First-principles data

r2SCAN on HSE06 geometries gives Be on the Al site paired with Ca on the Al site (BeAl–CaAl) in wurtzite AlN [P6_3mc] (charge -1, spin 1/2, about C1 symmetry, nucleus: N with 4 Al at 1.86 to 1.90 Å, 2.82 Å from the atom with the most spin) (remark: in a test radical the isotropic part was over 25% off the all-electron value) an isotropic part of the nitrogen-14 hyperfine tensor of 2.75 MHz and an axial part b of the ¹⁴N hyperfine interaction (A∥ = a_iso + 2b) of 1.94 MHz.